oxygen vacancy (V_O) close to the interface between amorphous ZrO2 and amorphous Al2O3 (mixed Al/Zr coordination (2 Al, 1 Zr), 0.5 Å inside a-Al2O3 from interface 2) was studied in HSE06 (remark: one site in one model; shallow levels aren't counted; a nearby site is lower; a lower state of another sort isn't counted; a lower structure may be missing), where its stable charge with the Fermi level at the VBM of amorphous ZrO2 equals 2 e and its stable charge with the Fermi level at the CBM of amorphous ZrO2 equals 0.00 e.